Calculated properties

A P-on-S substitution (site 6 of 8) in trigonal TiSn3S8 (space group P3m1) (sublattice concentration 1/24) was studied in r²SCAN+D3(BJ)-ATM (remark: doubtful: the moment doesn't fit the electron count, so bands are partly filled on this k-mesh), where its computed width of the largest electronic gap close to EF equals 0.342 eV and its computed electronic gap between occupied and empty levels equals 0.000 eV. hexagonal LaMn2Rh3 (space group P6/mmm) was studied in r²SCAN, where its density of electronic states g(E) within roughly 0.4 eV on either side of the Fermi level equals 0.676 states/eV per atom, its spin polarization near the Fermi level equals 10.74 % and its maximum spin magnetic moment on a single atom equals 3.753 Bohr magnetons. Within PBEsol, the (11-20) surface plane of rhombohedral BaSiF6 (space group R-3m) (thickness t = 14.4 Å) is found to have a conduction band minimum below the vacuum level of 1.46 eV. A Ga-on-Co substitution (site 2 of 2) in C14 Laves phase TaCo2 (4.17% Ga-doped) was studied in r²SCAN, where its density of electronic states g(E) within roughly 0.4 eV on either side of the Fermi level equals 1.152 states/eV per atom, its spin polarization near the Fermi level equals -15.43 %, its total magnetic moment per cell equals 39.45 Bohr magnetons and its maximum spin magnetic moment on a single atom equals 1.726 Bohr magnetons. Within LDA, trigonal NbMo2SiC4 (space group P3m1) is found to have a density of electronic states g(E) within roughly 0.4 eV on either side of the Fermi level of 0.493 states/eV per atom. The (010) surface plane of orthorhombic Rh3CuZn2 (space group Cmmm) (thickness t = 18.9 Å) was studied in HISS (remark: doubtful: it includes the strain energy of another functional's geometry), where its surface formation energy equals 1.75 J/m². monoclinic SrSnSeS (space group Cm) was studied in r²SCAN-L (remark: doubtful: it includes the strain energy of another functional's geometry), where its excess enthalpy over a mechanical mixture of Cm SrSnS2 and Cm SrSnSe2 equals 7.628 meV per atom. Within rev-vdW-DF2, the (001) surface plane of monoclinic Pd3Ag2Sn (space group P2/m) (thickness t = 13.9 Å) (remark: doubtful: it includes the strain energy of another functional's geometry) is found to have a surface formation energy of 0.99 J/m².